Computed values

KFeS₂ [C2/c] | r²SCAN, by a search for non-collinear orders | net magnetic moment (non-collinear calculation): 0.00 μB per formula unit
MnScO₃ [P6₃cm] | r²SCAN, by a search for non-collinear orders | net magnetic moment (non-collinear calculation): 0.00 μB per formula unit
Ca2Mn5Al3 [I4/mmm] | r²SCAN, by a search for non-collinear orders | net magnetic moment (non-collinear calculation): 7.31 μB per formula unit
YMnSi [P4/nmm] | r²SCAN, by a search for non-collinear orders | net magnetic moment (non-collinear calculation): 0.00 μB per formula unit
K₂CuIO₆ [R3] | r²SCAN, by a search for non-collinear orders | net magnetic moment (non-collinear calculation): 0.00 μB per formula unit
MnBe₂ [P6₃/mmc] | r²SCAN, by a search for non-collinear orders | net magnetic moment (non-collinear calculation): 0.00 μB per formula unit
Ag3FeSc3RhO9 [P3m1] | r²SCAN+U, by a search for non-collinear orders | net magnetic moment (non-collinear calculation): 0.00 μB per formula unit
KMnRhS3 [Cmcm] | r²SCAN, by a search for non-collinear orders | net magnetic moment (non-collinear calculation): 0.00 μB per formula unit